First-principles data

We ran ωB97X-D3(BJ) on gaseous AuMe2⁺ (singlet, cation of: dimethylgold) and found that its Au–C distance (center to ligand) is 2.032 Å and its angle C-Au-C is 91 deg.
When gaseous AuMe(thf) (thf: tetrahydrofuran) is calculated with PBE0-D3(BJ), the Au-C bond length (central atom to ligand) is 1.998 Å, the Au-O bond length (central atom to ligand) is 2.212 Å, the intrinsic atomic orbital charge on the central Au is 0.21 e and the Q_Bader of the central Au is 0.07 e.
We ran ωB97X-D3(BJ) on gaseous AuMe(PH3)⁺ (doublet, cation of: methyl(phosphine)gold) and found that its r(Au-C) is 2.211 Å, its r(Au-P) is 2.300 Å and its θ(C–Au–P) is 180 deg.
We ran PBE0-D3(BJ) on gaseous AuMe(NMe3) and found that its Au-C bond length (central atom to ligand) is 2.012 Å, its Au-N bond length (central atom to ligand) is 2.182 Å, its intrinsic atomic orbital charge on the central Au is 0.22 e and its Q_Bader of the central Au is 0.05 e.
We ran ωB97X-D3(BJ) on gaseous Au(CO)⁻ (singlet, anion of: carbonylgold) and found that its r(Au-C) is 2.827 Å.
We ran PBE0-D3(BJ) on gaseous AuMe(PEt3) and found that its Au-C bond length (central atom to ligand) is 2.057 Å, its Au-P bond length (central atom to ligand) is 2.291 Å, its intrinsic atomic orbital charge on the central Au is 0.22 e and its Q_Bader of the central Au is -0.06 e.